compound & space group & system & functional & result & measured \\
\hline
Ba2BiIrO6 & R-3 & (10-1) surface & r2SCAN & surface energy γ 0.7 J/m^2 & - \\
η-TiNi₃ & - & - & r2SCAN & ΔEf -0.5 eV per atom & formation enthalpy = -33.5 kcal/mol, or -0.363 eV/atom (hexagonal, 298 K) \\